crystal  symmetry  system  theory  remark  result
CuAu-I ordered As2GaIn  P-4m2  Pt_Ga, μ_tot(q = 0) = 1 μB, μ_tot(q = -1) = 0 μB  HSE06 + one-dimensional multiphonon theory  from an extrapolated curve; other routes probably dominate; such values missed their lab check badly, and real capture can be far faster  σp (direct multiphonon, 300 K, q = -1) 8.6e-16 cm²; σp (direct multiphonon, 150 K, q = -1) 2.9e-17 cm²; σp (direct multiphonon, 450 K, q = -1) 3.7e-15 cm²; Cp (300 K, direct multiphonon capture, defect charge q = -1 before capture) 1.5e-08 cm³/s; Ea(σp) near 300 K, q = -1 before capture 0.11 eV
wurtzite aluminum nitride  -  V_N, μ_tot(q = +2) = 1 μB, μ_tot(q = +1) = 0 μB  HISS + one-dimensional multiphonon theory with HSE06 coupling  such values missed their lab check badly, and real capture can be far faster  σp (direct multiphonon, 300 K, q = +1) 2.7e-19 cm²
β-silicon nitride  -  Os_Si, μ_tot(q = +2) = 2 μB, μ_tot(q = +1) = 1 μB  r²SCAN + one-dimensional multiphonon theory with HSE06 coupling  the spin is unsure; one charge would lose its carrier to a band; such values missed their lab check badly, and real capture can be far faster  σp (direct multiphonon, 300 K, q = +1) 4.7e-24 cm²
wurtzite GaN  P63mc  As on Ga's site, net spin 1 μB at charge +1 and 0 μB at charge 0  DD-r²SCAN + one-dimensional multiphonon theory with HSE06 coupling  one charge is never the lowest (negative U); near or past the s-wave limit, so it only shows fast capture; such values missed their lab check badly, and real capture can be far faster  direct MPE electron capture cross section at 300 K (initial charge +1) 1.7e-12 cm²
α-quartz silica  P3221  C_O, μ_tot(q = -1) = 1 μB, μ_tot(q = -2) = 0 μB  DD-r²SCAN + one-dimensional multiphonon theory with HSE06 coupling  one vibration describes it poorly; other routes probably dominate; the repulsion is overstated; such values missed their lab check badly, and real capture can be far faster  direct MPE electron capture cross section at 300 K (initial charge -1) 9.1e-23 cm²
MgO  Fm-3m  P on O's site, net spin 0 μB at charge +3 and 1 μB at charge +2  r²SCAN + one-dimensional multiphonon theory with HSE06 coupling  it has rearranged away from the named sites; a lower electronic state was found; one charge is never the lowest (negative U); the carrier changes its orbital on the way; one vibration describes it poorly; from an extrapolated curve; other routes probably dominate; such values missed their lab check badly, and real capture can be far faster  direct MPE electron capture cross section at 300 K (initial charge +3) 1.4e-16 cm²
beta-gallium(III) oxide  -  Mg_Ga, on Ga bonded to 6 O at 2.00 Å on average, magnetization 1 μB per cell at charge 0 and 0 μB per cell at charge -1  r²SCAN + one-dimensional multiphonon theory with HSE06 coupling  the host also self-traps holes; this level is far from its measurements; from an extrapolated curve; near or past the s-wave limit, so it only shows fast capture; such values missed their lab check badly, and real capture can be far faster  σp (direct multiphonon, 300 K, q = -1) 2.2e-13 cm²
monoclinic HfO2  P21/c  Cd on Hf's site, net spin 2 μB at charge +2 and 1 μB at charge +1  HSE06 + one-dimensional multiphonon theory  the same atoms are lower as another defect; the carrier changes its orbital on the way; the host also self-traps holes; from an extrapolated curve; such values missed their lab check badly, and real capture can be far faster  σp (direct multiphonon, 300 K, q = +1) 8.3e-20 cm²; σp (direct multiphonon, 150 K, q = +1) 5.2e-22 cm²; σp (direct multiphonon, 450 K, q = +1) 8.4e-19 cm²; Cp (300 K, direct multiphonon capture, defect charge q = +1 before capture) 5.5e-13 cm³/s; Ea(σp) near 300 K, q = +1 before capture 0.17 eV